Computed values

When YBi14MoAs8S12 in Cm, no. 8 is calculated with r2SCAN+rVV10 (remark: the magnetic order is undecided), the net spin moment is 0.08 Bohr magnetons per atom.
We ran r²SCAN on MgHfB4 in P6/mmm and found that its net spin moment is 0.00 Bohr magnetons per atom.
We ran r²SCAN on HfNiAs in R3m, no. 160 and found that its net spin moment is 0.00 Bohr magnetons per atom.
When Li3AgBi4Se8 in R-3m, no. 166 is calculated with r2SCAN+rVV10, the net spin moment is 0.00 Bohr magnetons per atom.
We ran r²SCAN on Ta4Rh9Pt7 in Pmm2, no. 25 and found that its net spin moment is 0.00 Bohr magnetons per atom.
When Ba2SmGaS5 in Ima2, no. 46 is calculated with r²SCAN (remark: 4f moments left out), the net spin moment is 0.00 Bohr magnetons per atom.
When ZnAl3GeN5 in P21, no. 4 is calculated with r²SCAN, the net spin moment is 0.00 Bohr magnetons per atom.
When MoB2S4 in R3, no. 146 is calculated with r2SCAN+rVV10, the net spin moment is 0.00 Bohr magnetons per atom.
When AlAsO4 (aluminum arsenate) in P-1, no. 2 is calculated with r²SCAN, the net spin moment is 0.00 Bohr magnetons per atom.
When CrAlB4 in P6/mmm is calculated with r²SCAN, the net spin moment is 0.00 Bohr magnetons per atom.
When Sr3CdO4 in I-43m, no. 217 is calculated with r²SCAN, the net spin moment is 0.00 Bohr magnetons per atom.
When Lu2MnRhO6 in P-1, no. 2 is calculated with HSE06, the net spin moment is 0.00 Bohr magnetons per atom.